Computed values

Task: estimate the HSE06 ΔSCF on r²SCAN geometries result for an O atom (neighbours Zn at 1.84 Å (which has 4 O), Zn at 1.88 Å (4 O), Zn at 1.89 Å (4 O); 3.46 Å from the defect) at an O vacancy holding one H (charge -1; as H on metal; the missing O was bonded to 4 Zn; nearest metals Zn at 1.6 Å, Zn at 1.8 Å, Zn at 2.1 Å, Zn at 2.3 Å and Zn at 3.1 Å) in a-GaZnO (Ga:Zn = 1:5) (remark: not checked against measurements; a learned potential made the glass; it may ionize in a larger cell; metals trap two of the electrons, and in HSE06 such forms are almost never as stable as charge +1; without the cell's charged background, about 0.2 eV higher per unit of positive charge).
Answer: O 1s core-level shift (CLS) from the mean O binding energy in the pristine film -0.79 eV

Task: estimate the r²SCAN on r²SCAN+rVV10 geometries result for a surface O atom (bonded to H and 2 Hf; donating an H bond to S; 0.1 Å above the adsorbate-free surface's top heavy atom) beside reacted MeSH (split into CH3S (on Hf) and H (on O)) on clean m-HfO2(-111) (coverage 0.76 × 10¹⁴ cm⁻²) (remark: other products may be lower).
Answer: Bader atomic charge q(O) in the electronic ground state -1.32 e and net Bader charge of the core-ionized oxygen atom, core-hole charge included -0.88 e

Task: estimate the HSE result for P on Si's site next to interstitial H in Si2N2O in Cmc21 (in its lowest form at each charge) (remark: not checked against measurements).
Answer: (0/-2) charge transition level above the VBM at -1.5% hydrostatic volume change 5.344 eV, (0/-2) charge transition level above the VBM at +1.5% hydrostatic volume change 5.083 eV, Fermi level above E_V at which the stable charge state changes between 0 and -2, with -2% biaxial strain in the (001) plane 5.487 eV, Fermi level above E_V at which the stable charge state changes between 0 and -2, with +2% biaxial strain in the (001) plane 4.974 eV, ε(0/-2) − E_VBM under [100] uniaxial stress at -1% strain 5.244 eV and ε(0/-2) − E_VBM under [100] uniaxial stress at +1% strain 5.167 eV

Task: estimate the binary-encounter-Bethe (BEB) theory on G0W0 levels//ωB97X-D3(BJ) result for gaseous LuF (name: lutetium monofluoride) (remark: not checked against measurements).
Answer: total electron-impact ionization cross section Q_ion(8 eV) 0.382 Å², total electron-impact ionization cross section Q_ion(10 eV) 1.18 Å², total electron-impact ionization cross section Q_ion(12 eV) 1.83 Å², total electron-impact ionization cross section Q_ion(15 eV) 2.61 Å², total electron-impact ionization cross section Q_ion(20 eV) 3.77 Å² and total electron-impact ionization cross section Q_ion(30 eV) 5.11 Å²

Q: What does PBE0-D3(BJ)//ωB97X-D3(BJ) give for the gas-phase dissociative ionization e⁻ + AsH(OiPr)2 → As(OiPr)2 + H⁺ + 2 e⁻ (remark: not checked against measurements)?
A: The thermochemical threshold at 0 K is 16.43 eV.

Q: What does r²SCAN give for the 11 O atoms (those within 4 Å of the defect) at interstitial H (charge -1; as H on metal; nearest metals In at 1.9 Å, In at 2.0 Å, In at 2.2 Å, In at 3.0 Å and Zn at 3.3 Å) in a-InZnO (In:Zn = 2:1) (remark: not checked against measurements; a learned potential made the glass; usually not the lowest form at this charge; includes a lasting rearrangement of the glass; without the cell's charged background, about 0.2 eV higher per unit of positive charge)?
A: The mean initial-state chemical shift in O 1s binding energy with respect to the same sites in the defect-free host is 0.00 eV.

Q: What does B3LYP-D4/C-PCM with no outer waters give for the dication [Ce(NO3)(OH)(H2O)6]²⁺ in water (distorted capped square antiprismatic, singlet, ligand bound by 2 O; ligand, in any protonation state: nitrate)?
A: The distance from the cerium center to the ligand's closest coordinating oxygen is 2.561 Å, the longest Ce–O_L bond length is 2.573 Å, the length of the Ce–O(H) bond is 2.047 Å, the shortest Ce–O(water) distance is 2.485 Å and the maximum Ce–O(water) bond length is 2.555 Å.

Task: estimate the r²SCAN result for an In atom (with a share of the trapped electrons; neighbours O at 2.12, 2.15, 2.18, 2.22 and 2.61 Å; nearest metal Ga at 2.61 Å; 3.73 Å from the defect) at interstitial H (charge -1; as a hydroxyl; nearest metals Ga at 2.3 Å, In at 2.4 Å, Ga at 2.6 Å, In at 2.6 Å and In at 3.4 Å) in a-InGaO (In:Ga = 3:1) (remark: such values missed their lab check, which had only other elements; a learned potential made the glass; it may ionize in a larger cell; metals trap two of the electrons, and in HSE06 such forms are almost never as stable as charge +1).
Answer: quadrupole coupling constant C_Q of ¹¹⁵In 289 MHz and electric field gradient asymmetry parameter 0.81

Task: estimate the PBEsol on HSE06 geometries result for the complex formed by a lithium-on-gallium substitution and a tin-on-gallium substitution (Li_Ga–Sn_Ga) in GaN (charge 0, spin 1/2, about C1 symmetry, nucleus: Ga with 4 N at 1.94 to 1.95 Å, 3.51 Å from the atom with the most spin).
Answer: ⁶⁹Ga quadrupolar coupling constant C_Q 1.06 MHz and net spin within the atom's Voronoi cell -0.001 electrons

Q: What does r²SCAN ΔSCF give for the complex formed by an yttrium-on-hafnium substitution and an oxygen monovacancy (Y_Hf–V_O) in HfSiO4 in I4_1/amd, #141 (charge +1, atom: O with 2 Si at 1.65 to 1.76 Å and 1 Hf at 2.29 Å, 4.2 Å from the defect) (remark: such values missed their lab check)?
A: The O 1s core-level shift relative to the perfect crystal is 1.60 eV, the O 1s initial-state CLS vs. defect-free bulk is 1.41 eV and the final-state relaxation contribution to the O 1s BE shift from the perfect-lattice value is 0.19 eV.

Q: What does RPBE on rescaled rev-vdW-DF2 geometries give for hydrogen replacing one silicon atom in the topmost atomic plane of the cobalt/silicon-terminated (110) surface of CoSi2 (H sitting off-center within the vacancy, E_f of the vacancy included) (remark: the same calculation in rev-vdW-DF2 missed its lab check on pure metals; metastable, as the impurity lies lower away from the site)?
A: The substitutional formation energy of H on the Si site relative to ½ H2(g) and bulk Si is 1.18 eV and the segregation energy relative to the equivalent site 3.8 Å below the surface (negative if this site is favored) is -0.81 eV.

Task: estimate the r²SCAN result for Na migration by the vacancy mechanism in Nb2N in P-31m (on Nb's site, paired with a vacancy of Nb).
Answer: Bader atomic charge of sodium in the transition-state configuration 0.77 e, magnetic moment of Na at the transition state 0 μ_B, transition-state relaxation volume -0.3 Å^3 and closest Na-N contact in the saddle-point configuration 2.25 Å

Task: estimate the RPBE on r²SCAN geometries result for Pt migration by the interstitial mechanism in Ti2AlN in P63/mmc (remark: not checked against measurements).
Answer: E_m in the (001) plane 0.28 eV and highest saddle-point energy along the Pt diffusion path relative to bulk Pt 0.50 eV

Q: What does r²SCAN+rVV10 give for the reaction O-ZrI3* + H2O → O-ZrI2(OH)* + HI (co-reactant's ligand exchange; following O-H* + ZrI4 → O-ZrI3* + HI; the grafted Zr is bonded to one O and one OH of the surface) on (101) surface of α-cristobalite SiO2 with 4.9 Q³ silanols per nm² (in-plane supercell area of 1.63 nm²) (remark: this method missed its lab check on barriers)?
A: The energy barrier relative to the adsorbed reactants is 1.11 eV, the barrier height measured from the separated reactants is 0.04 eV, the ΔE‡_rev (adsorbed products → TS) is 0.40 eV and the maximum rise in energy from any state to a later one on the full reaction and desorption profile is 1.20 eV.

Task: estimate the B3LYP-D4/C-PCM result for the aqueous cleavage of the Si-H bond of SiH(OH)2-H by HF (3 further explicit waters, etchant at 1 mol/L, associative path) (remark: this method missed its lab check).
Answer: ΔG at 25 °C from the lower to the upper of the two points defining the ωB97M-V barrier 74.4 kJ/mol

Q: What does ωB97M-V/C-PCM//B3LYP-D4 give for the cleavage of the W–O bond by aqueous F⁻ in the WO2(OH)-OWO2OH cluster model of WO3 (2 additional explicit water molecules, 1 M etchant, pathway in which the metal first binds the incoming group) (remark: this method missed its lab check; the change with temperature is unreliable; the metal has fewer neighbors than in many solids, so may react far more easily than its film; the metal may hold too few waters; ωB97M-V's barriers on metals are below measured ones; forms with a further bridge, which can be much lower, were left out)?
A: The log10 of the per-bond transition state theory rate in s⁻¹ at 80 °C in 1 M etchant is 7.7.